## α-cristobalite SiO2(101) with a single-silanol density of 4.9 nm⁻², band of the Si-O stretch of OH bonded to Si (mixed with the motion of the slab's own bonds; one mode per cell) at the reacting site before the step La-O-H* + Hf(NMe2)4 → La-O-Hf(NMe2)3* + HNMe2 (earlier: LaCp3 binds at O-H and loses Cp as CpH, then H2O replaces the grafted group's Cp with OH, releasing CpH (twice)), supercell cross-section 1.6 nm²
r²SCAN+rVV10 results
remark: such values missed their lab check in r2SCAN+rVV10; other bonds also changed, which the equation doesn't show
harmonic wavenumber: 975 cm-1
harmonic wavenumber with D in place of H: 955 cm-1

## gaseous InBr2, name: indium dibromide
binary-encounter-Bethe (BEB) theory on G0W0 levels//ωB97X-D3(BJ) results
remark: not checked against measurements
electron-impact ionization rate coefficient (Maxwellian electrons, kT = 2 eV): 5.6e-16 m³/s
electron-impact ionization rate coefficient (Maxwellian electrons, kT = 3 eV): 4.2e-15 m³/s
electron-impact ionization rate coefficient (Maxwellian electrons, kT = 5 eV): 2.4e-14 m³/s
electron-impact ionization rate coefficient (Maxwellian electrons, kT = 10 eV): 1.1e-13 m³/s

## a Ga vacancy with added 2 H near the interface of amorphous Al2O3 on amorphous InGaZnO4, 2.2 Å into the amorphous InGaZnO4 from interface 1
TASK results
remark: one site in one model; the glass itself may hold the carrier; the passivant doesn't stay bonded at the defect; includes a wider rearrangement of the stack; an unsure charge correction; the same calculation in HSE06 missed its lab check
transition level above valence band of amorphous InGaZnO4 (+1/-1): 0.29 eV

## m-zirconium dioxide, Ti substitutional on Zr next to a vacancy on the O sublattice, charge -1, spin 1/2, on the O site with 3 Zr at a mean 2.09 Å, about C1 symmetry, nucleus: O with 2 Zr at 2.03 to 2.12 Å and 1 Ti at 2.04 Å, 2.04 Å from the atom with the most spin
DD-PBE0 on HSE06 geometries results
isotropic ¹⁷O hyperfine coupling a: 6.05 MHz
axial ¹⁷O hyperfine coupling b (A∥ = a + 2b): -1.22 MHz
net spin on the atom (in its Voronoi cell): 0.012 electrons

## an O vacancy in amorphous Sn-Zn oxide (Sn:Zn = 1:1)
HSE06 hybrid DFT results
remark: a learned potential made the glass; probably too shallow; leaves out levels buried in the valence band; some of its traps are shallow in r2SCAN, and may ionise in a larger cell
standard deviation over sites of the filled Kohn-Sham defect level (charge 0): 0.46 eV

## gas-phase abstraction Rh(EtCp)(chd) + OH → Rh(cyclo[C(CH2CH2)CHCHCHCH])(chd) + H2O, chd: 1,3-cyclohexadiene
r²SCAN-D4//ωB97X-D3(BJ) results
remark: the same calculation in ωB97M-V missed its lab check on activation energies
activation enthalpy at 298 K (from separated reactants, doublet path): -37.0 kJ/mol

## In-substituted polar orthorhombic ZrO2 with In on 6.25% of cation sites and 1.56% of the O sites vacant to compensate it, (001) layer under equibiaxial strain of 0%, one Zr30In2O63 special quasi-random cell, domain-wall-free switching with interchange of spacer and polar sublayers
DFT (PBEsol) results
remark: not checked against measurements
switching barrier: 36.6 meV per formula unit
energy of the reversed state relative to the start, with the dopants left in place: 10.5 meV per formula unit
spontaneous polarization (half the charge switched along c): 50.3 μC/cm²

## otherwise H-covered Si(001)-2×1 with rebonded SB steps, reaction Br* + H* → HBr(g) (recombinative desorption) at the two atoms of the upper terrace's last dimer (Si-Br and Ge-H), 4.73 nm² cell
HSE06-D3(BJ)//r²SCAN+rVV10 results
remark: not checked against measurements
reaction energy (to the separated products): 2.72 eV

## rutile tin dioxide (space group P42/mnm, No. 136), Ga substitutional on Sn next to a H interstitial defect, charge +1, spin 1/2, about C1 symmetry, nucleus: Sn with 6 O at 2.03 to 2.22 Å, 4.9 Å from the atom with the most spin
HSE06 hybrid DFT results
remark: the isotropic part lacks core polarization
isotropic ¹¹⁹Sn hyperfine coupling a: 12.8 MHz
axial ¹¹⁹Sn hyperfine coupling b (A∥ = a + 2b): -0.65 MHz

## monoclinic HfO2(-111) hydroxylated to 2.3 bridged and 2.3 terminal OH groups/nm², S atom (in COS; bonded to C, and to Hf of the surface) of reacted COS (turned into CHO2S (with OH from the slab, on Hf)), adsorption density 0.76 nm⁻²
PBEsol ΔSCF on r²SCAN+rVV10 geometries results
remark: its lab check passed, but had no case like this; other products may be lower
core-level S 2p3/2 binding energy (from the vacuum level of the adsorbate-free surface, calibrated to one measured line): 167.43 eV

## substitutional Pd at a site 1.8 Å below the Cu(100) surface
rev-vdW-DF2 results
remark: this method missed its lab check on pure metals
substitution energy (Pd taken from solid Pd, Cu returned to solid Cu): -0.35 eV
segregation energy (from the like site 5.4 Å deep, negative if this site is favored): 0.05 eV

## ordered Hf0.5Zr0.5O2 (space group Pc, No. 7), Sc substitutional on Hf next to a W substitutional on Hf, polar orthorhombic phase, Hf and Zr in alternate (001) planes, charge 0, spin 1/2, about C1 symmetry, nucleus: Zr with 7 O at 2.03 to 2.27 Å, 3.41 Å from the atom with the most spin
DD-PBE0 on HSE06 geometries results
remark: hardly checked against measurements for such a metal; the isotropic part lacks core polarization
axial ⁹¹Zr hyperfine coupling b (A∥ = a + 2b): -0.75 MHz